Calculated properties

Calculations on Ag on the Zn site in ordered Mg0.25Zn0.75Se (P-43m) (an ordered alloy) with r²SCAN yield a net atomic charge of Ag from Bader analysis, defect charge state -1 of 0.29 e.
With r²SCAN, we obtain for an Ag interstitial in ordered Mg0.5Zn0.5O (Pmc2_1) (an ordered alloy) a net atomic charge of Ag from Bader analysis, defect charge state +2 of 0.77 e and a net atomic charge of Ag from Bader analysis, defect charge state +1 of 0.45 e.
Calculations on Ag on the Ge site in α-quartz GeO2 with r²SCAN yield a net atomic charge of Ag from Bader analysis, defect charge state +3 of 1.26 e, a net atomic charge of Ag from Bader analysis, defect charge state +2 of 1.01 e, a net atomic charge of Ag from Bader analysis, defect charge state 0 of 1.36 e, a net atomic charge of Ag from Bader analysis, defect charge state -1 of 1.22 e, a net atomic charge of Ag from Bader analysis, defect charge state -2 of 1.01 e and a net atomic charge of Ag from Bader analysis, defect charge state -3 of 0.67 e.